Q: What does PBEsol on HSE06 geometries give for the vacancy–O complex (V_Ga–O_N) in hexagonal GaN (charge 0, spin 1, about Cs symmetry, nucleus: Ga with 4 N at 1.87 to 1.99 Å, 3.3 Å from the atom with the most spin, mean of 2 alike) (remark: the ground state is unsure; the isotropic part lacks core polarization)?
A: The Fermi contact term for ⁶⁹Ga is -18.5 MHz and the anisotropic part (A∥ − a_iso)/2 of the ⁶⁹Ga hyperfine interaction is -0.75 MHz.